Q: What does r2SCAN+rVV10 give for Cs5La6CuSe12 (P321)?
A: The volume is 35 Å³/atom.

Task: estimate the r²SCAN result for Zr9Ta3Pd32Al14 (R3m, rhombohedral).
Answer: volume 16 Å³/atom

Task: estimate the r²SCAN result for FeCo3Pt2 (Cmmm, orthorhombic).
Answer: volume 13 Å³/atom

Q: What does HSE give for KTiO(OH)3 (P213, cubic)?
A: The volume is 14 Å³/atom.

Task: estimate the r2SCAN+rVV10 result for K2NaSc4Cu5Sn5 (P3m1, trigonal).
Answer: volume 26 Å³/atom

Task: estimate the r2SCAN+U result for Cr5O12 (R-3).
Answer: volume 15 Å³/atom

Task: estimate the r2SCAN+rVV10 result for CrMoAs22Te12Se24 (P1, triclinic).
Answer: volume 26 Å³/atom

Q: What does r²SCAN give for LiZrTiTaC2S2 (R-3m)?
A: The volume is 14 Å³/atom.

Q: What does GGA-PBEsol give for monoclinic Pt3Si?
A: The volume is 15 Å³/atom.

Q: What does HSE give for Zn3Al4O9 (P-1, triclinic)?
A: The volume is 9 Å³/atom.

Q: What does r²SCAN give for Ga20Nb4SiO40 (C2/m)?
A: The volume is 11 Å³/atom.

Task: estimate the r2SCANh result for Ti2Si2O7 (C2/m, monoclinic).
Answer: volume 11 Å³/atom

Task: estimate the r²SCAN result for Ba2PtAuC8 (P-6m2).
Answer: volume 16 Å³/atom

Q: What does r²SCAN give for Ni5BeGe3 (P63/mcm, hexagonal)?
A: The volume is 11 Å³/atom.

Q: What does r2SCAN+rVV10 give for AlVSi7O18 (P1, triclinic)?
A: The volume is 13 Å³/atom.

Q: What does r2SCAN+rVV10 give for NaLi3TiTeSe3 (P212121, orthorhombic)?
A: The volume is 25 Å³/atom.